Calculated properties

Crystal & Symmetry & System & Theory & Remark & Result \\
\hline
the gas-phase dissociation C2F5COF⁺ → CF2CF2CFO + F⁺ & - & parent molecule: pentafluoropropionyl fluoride & ωB97M-V//ωB97X-D3(BJ) & not checked against measurements & dissociation energy D_0 10.74 eV \\
COH* ⟶ CO* + H* dissociation on the mixed Ru/Si-terminated (110) facet of RuSi (CsCl type) & - & - & optB88-vdW//rev-vdW-DF2 & the same calculation in rev-vdW-DF2 missed its lab check & barrier height from the adsorbed reactant to the transition state 0.74 eV \\
Ta/1T-TiS2 monolayer with one upper-face S monovacancy (one Ta atom, no substrate) & - & as-landed position, atom supplied from below & r2SCAN+rVV10 & the atom pulls one of the sheet's from its place & net atomic charge of Ta from Bader analysis 1.05 e; nearest-neighbor Ta–S distance 2.28 Å; nearest-neighbor Ta–Ti distance 2.82 Å \\
H-Si(111) surface with each top Si atom singly terminated & - & etch step (*Si)GeH2Cl + HF(g) → *SiH + GeH2ClF(g) (HF breaking the last Ge-Si back bond), simulation cell of 1.15 nm² & r2SCAN+rVV10 & its k-points omit Γ, so the gap may be too wide & E_LUMO − E_vac of the slab (after the step, any gaseous product desorbed) -3.62 eV \\
bare amorphous InGaZnO4 & - & N atom (bonded to 2 C and Hf) of intact adsorbed HfCp(NMe2)3, coverage 0.86 per nm² & r2SCAN ΔSCF on r2SCAN+rVV10 geometries & its lab check passed, but had no case like this; one small patch, and a learned potential made the glass & N 1s core-level binding energy (CLBE, from the surface's pre-adsorption vacuum level, aligned to one measured peak) 403.27 eV \\
Si2Cl6* on Si-terminated TaSi2(10-12) & - & - & rev-vdW-DF2 & - & ΔE_ZPE,ads 0.02 eV; net atoms-in-molecules (AIM) charge of the adsorbate -0.08 e; ΔWF on adsorption, 1.53 nm² per adsorbate -0.08 eV; wavenumber of the stiffest harmonic adsorbate mode 581 1/cm \\
freestanding GaN thin film with (0001) orientation and 10 cation layers derived from the wurtzite structure (P63mc) & - & 2×2 periodicity, ion pairs adsorbed at 3 per 35 Å², OH⁻ on the positive side and H⁺ on the negative side & r2SCAN+rVV10 & not checked against measurements & mean Bader charge of the cations in cation layer 1 from the face the polarization points toward 1.69 e; mean Bader charge of the cations in cation layer 2 from the face the polarization points toward 1.62 e; mean Bader charge of the cations in cation layer 3 from the face the polarization points toward 1.62 e; mean Bader charge of the cations in cation layer 4 from the face the polarization points toward 1.62 e; mean Bader charge of the cations in cation layer 5 from the face the polarization points toward 1.62 e; mean Bader charge of the cations in cation layer 6 from the face the polarization points toward 1.62 e \\
bixbyite indium sesquioxide & Ia-3 & Fe_i migration, path: the lowest for long-range travel, charge +3 & PBEsol & not checked against measurements & Em 0.79 eV; volume of migration, defined as +∂Em/∂p 5.9 Å^3 \\
monoclinic ZrO2(010) between TiN(001) electrodes with 5.5 more O per nm² & - & model's 3 O atoms bonded to two Ti and one Zr in the monoclinic ZrO2(010) in a stack & PBEsol on r2SCAN geometries & atoms' shifts narrowly missed their lab check; one small model of the interface; the shift's zero is unsure by a few tenths of an eV & average initial-state O 1s core-level shift relative to the mean binding energy 3–5.5 Å from the metal in monoclinic ZrO2(010) -0.10 eV; min. initial-state O 1s BE shift vs. the mean line in m-ZrO2(010) at 3–5.5 Å from the metal -0.11 eV; highest O 1s binding energy shift excluding final-state effects, measured from the average line 3 to 5.5 Å away from the metal in monoclinic ZrO2(010) -0.08 eV \\
tetragonal P42/nmc HfO2 with Si and Ce substituting 6.25% and 6.25% of the cations, respectively & - & unstressed, disorder represented by a single Hf28Si2Ce2O64 quasirandom cell & HSE06 & the same calculation in r2SCAN+rVV10 missed its lab check; the tetragonal cell is distorted, and is tetragonal only on average; the cell is held, and may deform if free; linear only in small fields & tr(ε^S)/3 (static, relative) 36.2; lowest principal clamped static permittivity ε^S 19.0; intermediate principal static dielectric constant at constant strain 42.3; largest principal static relative permittivity ε^S 47.2 \\
the sublimation 1/2 Ga2(C6H14NO)2(Me)4(s) → GaC8H20NO(g) (C6H14NO has SMILES CNCC(C)(C)C[O-]) & - & molecular crystal, space group P21/c, 2 formula units per primitive cell, hypothetical packing copied from the Al analogue & PBE0-D4//rev-vdW-DF2 & the same calculation in rev-vdW-DF2 missed its lab check on differences between like compounds & magnitude of the static lattice energy (vibrations neglected) 100.5 kJ/mol; approximate solid-to-gas enthalpy change at 298 K (static energy change − 2RT) 95.5 kJ/mol \\
MoO2Cl2* dissociation to MoO2Cl* + Cl* on O/Mo(110) with 10.7 O atoms/nm² & - & in-plane cell area 1.12 nm² & optB88-vdW//rev-vdW-DF2 & the same calculation in rev-vdW-DF2 missed its lab check on clean surfaces' barriers; the layer has a lower arrangement that the search missed; the barrier may be far too high, as the path may not begin at the reactant's lowest pose; the layer rearranges into a higher form than its reference, and a lower one may exist; no saddle was found on the path & barrier along the proposed path, relative to the gas-phase reactant -1.84 eV; peak energy shift ΔE_peak vs. the clean surface (proposed path, gas-referenced energies) 2.63 eV \\
a-SiO2 (4.1 OH/nm²) & - & tricarbonyl(cycloheptatriene)molybdenum adsorbed on a full inhibitor layer of butylphosphonic acid (bound by BuPO3H2 + OH* → PC4H10O3* + H2O; 3.4 per nm²), less one molecule per cell,, 1.45 nm² slab cell, gas phase at 10 Pa & transition-state theory on rev-vdW-DF2//r2SCAN+rVV10 & not checked against measurements; one patch of a glass that a learned potential made; the slab has a lower form; with estimated vibrations & log10 θ_mol,eq (fractional, non-reactive) at 250 °C -9.3 \\
glassy Ga2O3 & - & O atom (neighbours Ga at 1.82 Å (which has 4 O), Ga at 1.86 Å (5 O), Ga at 2.29 Å (5 O); 2.46 Å from the defect) at an O vacancy (charge +1; the missing O was bonded to 3 Ga; nearest metals Ga at 1.7 Å, Ga at 2.0 Å, Ga at 2.8 Å, Ga at 3.1 Å and Ga at 3.4 Å) & r2SCAN & not checked against measurements; a learned potential made the glass; it may ionize in a larger cell; this form is never the stable one in HSE06 & contact hyperfine parameter for O-17 -72.8 MHz; ¹⁷O hyperfine coupling Axx (smallest-magnitude principal value) -65.3 MHz; intermediate-magnitude principal value of the ¹⁷O hyperfine tensor -65.5 MHz; ¹⁷O hyperfine coupling Azz (largest-magnitude principal value) -87.7 MHz \\
amorphous In-Ga-Zn oxide (In:Ga:Zn = 5:1:6) & - & O atom (bonded to 1 In, 1 Ga and 1 Zn; 3.86 Å from the defect) at an O vacancy (charge +2; the missing O was bonded to 2 In and 1 Ga; nearest metals In at 2.2 Å, Ga at 2.5 Å, Zn at 3.2 Å, Zn at 3.3 Å and In at 3.3 Å) & r2SCAN & such values missed their lab check; a learned potential made the glass; includes a lasting rearrangement of the glass & ¹⁷O QCC (C_Q) -4.87 MHz; EFG asymmetry parameter η 0.84 \\
aqueous half-reaction [SnF2(OH)4]²⁻ + 2 H⁺ + 2 e⁻ ⇌ [SnF2(OH)2]²⁻ + 2 H2O & - & - & ωB97M-V/SMD//B3LYP-D4 with no outer waters & this method missed its lab check; the method's mean absolute error on like measurements is 0.49 V & standard reduction potential on the SHE scale -0.09 V \\
SiH3(NiPr2) on Ru(0001)-(1×1)-H with H in fcc hollow sites & - & molecular adsorbate, areal density 0.99 nm⁻² & vdW-DF2 & not checked against measurements & Ead (negative values indicate attraction to the surface) -0.51 eV \\
bilayer of H-WSTe (Te-W-S from the bottom) on WSe2 in AbA BcB stacking & - & registry given bottom first, anions in caps, strained to a shared lattice constant a & HSE06 on r2SCAN+rVV10 geometries & not checked against measurements & VB edge position at Γ relative to E_vac on the upper side -6.170 eV; VBM weight on layer 1 from the bottom 2 %; VBM weight on layer 2 from the bottom 98 %; E_CBM(K) − E_vac (top side) -5.061 eV; projected weight of the lowest-energy conduction band state on layer 1 from the bottom 100 %; projected weight of the lowest-energy conduction band state on layer 2 from the bottom 0.00 % \\
K–Mn pair (neutral atoms, isolated) & - & zero of energy at infinitely separated atoms, lowest electronic state obtained & scalar-relativistic MP2 & not checked against measurements & interatomic potential energy U(r) at r = 0.2 Å 9064.5 eV; interatomic potential energy U(r) at r = 0.25 Å 5672.1 eV; interatomic potential energy U(r) at r = 0.3 Å 3703.0 eV; interatomic potential energy U(r) at r = 0.35 Å 2492.0 eV; interatomic potential energy U(r) at r = 0.4 Å 1731.5 eV; interatomic potential energy U(r) at r = 0.45 Å 1246.8 eV \\
amorphous In-Ga-Zn oxide (In:Ga:Zn = 2:2:1) & - & Zn atom (bonded to 4 O; to 5 O without the defect; 2.41 Å from the defect) at interstitial H (charge -1; as a hydroxyl; nearest metals Zn at 2.3 Å, Zn at 2.4 Å, Ga at 2.7 Å, Zn at 2.7 Å and Ga at 2.7 Å) & HSE06 on r2SCAN geometries & such values missed their lab check; a learned potential made the glass; the structure isn't a minimum in HSE06; metals trap two of the electrons, and in HSE06 such forms are almost never as stable as charge +1 & C_Q(⁶⁷Zn) -24.5 MHz \\
wurtzite GaN with 16.7% Li and 16.7% Nb on the cation sublattice & - & unstressed, disorder represented by a single Ga32Li8Nb8N48 quasirandom cell & HSE06 & not checked against measurements & electromechanical coupling factor kt² 2.0 % \\
interstitial Cl in amorphous In-Ga-Zn oxide (In:Ga:Zn = 1:3:2) & - & charge -1, as a chloride ion, with Cl bonded to Zn at 2.35 Å, In at 2.54 Å, In at 2.67 Å & r2SCAN & a learned potential made the glass & maximum harmonic wavenumber ν̃_max of the defect atoms, host held fixed 293 1/cm; Bader charge of that Cl -0.66 e \\
gas-phase reaction Ta(NEt)(OiPr)3 → Ta(NEt)(OiPr)2 + OiPr & - & - & a collision-limit estimate on ωB97M-V//PBE0-D3(BJ) & not checked against measurements & log10 of the upper-bound first-order rate constant (s⁻¹) in the high-pressure limit at 200 °C -32.0; log10 of the upper-bound first-order rate constant (s⁻¹) in the high-pressure limit at 300 °C -22.7; log10 of the upper-bound first-order rate constant (s⁻¹) in the high-pressure limit at 400 °C -16.2 \\
GaAl7N8 & Cm & substitutional silicon on the nitrogen site (Si_N), ordered alloy, 2a site coordinated by 3 Al and 1 Ga at an average distance of 1.91 Å & r2SCAN & this charge state isn't settled & nearest-neighbour Si–Ga distance, charge state 0 2.20 Å; off-centre displacement of the Si atom at charge 0 0.08 Å; nearest-neighbour Si–Ga distance, charge state -1 2.18 Å; off-centre displacement of the Si atom at charge -1 0.03 Å \\
aqueous equilibrium [MoO(OH)3(H2O)] + Cl⁻ + H⁺ ⇌ [MoOCl(OH)2(H2O)2] & - & - & LC-ωPBE-D3(BJ)/SMD//B3LYP-D4 with no outer waters and a literature proton hydration energy & not checked against measurements, and ωB97M-V/SMD's mean absolute error on binding constants is 8.1 log units & base-10 logarithm of the equilibrium constant at 25 °C 9.5 \\
Li–S pair (neutral atoms, isolated) & - & in the lowest electronic state located & scalar-relativistic r2SCAN & - & highest occupied molecular orbital energy at a separation of 0.25 Å -4.47 eV; highest occupied molecular orbital energy at a separation of 0.3 Å -6.67 eV; highest occupied molecular orbital energy at a separation of 0.35 Å -6.79 eV; highest occupied molecular orbital energy at a separation of 0.4 Å -6.43 eV; highest occupied molecular orbital energy at a separation of 0.45 Å -6.00 eV; highest occupied molecular orbital energy at a separation of 0.5 Å -5.62 eV \\
the gas-phase silylation CoCp2 + SiH4 → Co(SiH3)Cp + CpH & - & - & ωB97M-V//ωB97X-D3(BJ) & not checked against measurements & reaction enthalpy ΔHr (298 K) 137.2 kJ/mol; Gibbs free energy of reaction at 100 °C and 1 bar 112.2 kJ/mol; Gibbs free energy of reaction at 200 °C and 1 bar 105.6 kJ/mol; Gibbs free energy of reaction at 300 °C and 1 bar 99.2 kJ/mol; Gibbs free energy of reaction at 400 °C and 1 bar 92.8 kJ/mol \\
magnesium monoxide & - & substitutional vanadium on the magnesium site, charge-neutral, N↑ − N↓ = 3 & r2SCAN & - & vanadium–oxygen distance for the 6 closest oxygen neighbors 2.14 Å; V–O stretching force constant for the 6 nearest O neighbors 4.9 eV/Å² \\
a-HfO2 (6.7 OH/nm²) & - & reaction [C5H7O2]* + Ru(EtCp)2 → EtCp* + [C5H7O2]Ru(EtCp)* (Ru(EtCp)2 = bis(ethylcyclopentadienyl)ruthenium) at a full inhibitor layer of acetylacetone (enol) (bound by Hacac + OH* → C5H7O2* + H2O; 3.3 per nm²), 1.19 nm² slab cell, gas phase at 10 Pa & transition-state theory on rev-vdW-DF2//r2SCAN+rVV10 & not checked against measurements; crowded by its periodic images; from a constrained structure, not a true saddle; one patch of a glass that a learned potential made; with estimated vibrations & lg(k/s⁻¹) for the reaction starting from the adsorbed state, 250 °C -30.8 \\
Be–Pd pair (neutral atoms, isolated) & - & zero of energy at infinitely separated atoms, lowest electronic state obtained & scalar-relativistic CCSD(T) & not checked against measurements & interatomic potential energy U(r) at r = 0.4 Å 741.0 eV; interatomic potential energy U(r) at r = 0.45 Å 533.5 eV; interatomic potential energy U(r) at r = 0.5 Å 394.4 eV; interatomic potential energy U(r) at r = 0.6 Å 228.5 eV; interatomic potential energy U(r) at r = 0.7 Å 137.2 eV; interatomic potential energy U(r) at r = 0.8 Å 82.87 eV \\
clean α-Al2O3(0001) surface & - & C atom (bonded to 3 H and Si; C-Si 1.85 Å; one of 2 alike) of intact adsorbed SiMe3(OMe), coverage 0.73 × 10¹⁴ cm⁻² & PBEsol ΔSCF on r2SCAN+rVV10 geometries & its lab check passed, but had no case like this; at best metastable, as a reacted form is lower & C 1s core-level binding energy (CLBE, from the surface's pre-adsorption vacuum level, aligned to one measured peak) 289.53 eV \\
bare Cu(111) & - & reaction Ru(EtCp)2 → C14H17Ru* + H* (by C-H scission; Ru(EtCp)2 = bis(ethylcyclopentadienyl)ruthenium) at a full inhibitor layer of methanethiol (bound by MeSH → CH3S* + ½ H2; 6.1 per nm²), less one molecule per cell,, 1.48 nm² cell, gas at 10 Pa & transition-state theory on optB88-vdW//r2SCAN+rVV10 & not checked against measurements; an unconfirmed saddle; assumes that the H is carried off; the inhibitors move aside, over an unknown barrier; with estimated vibrations & log10 of the net rate per site in s⁻¹ at 150 °C, for this reaction in the absence of competing ones -12.3; log10 of the net rate per site in s⁻¹ at 250 °C, for this reaction in the absence of competing ones -10.1; log10 of the net rate per site in s⁻¹ at 350 °C, for this reaction in the absence of competing ones -8.5 \\